Formula  Space group  Method  Remark  Result
Ag4Br3Cl  Amm2  HSEsol  -  calculated VBM–CBM gap 2.27 eV
Ag4Mg3Zr  P4/mmm  SOGGA  without LO-TO splitting  maximum zone-center phonon frequency (no LO-TO splitting) 249 cm⁻¹
InAlAsBi  P2221  DFT (PBEsol)  -  ΔH_f -0.06 eV per atom
Si3Y4Zn  P4/mmm  BLYP  -  density of states within about 0.2 eV of the Fermi energy 0.822 states/eV per atom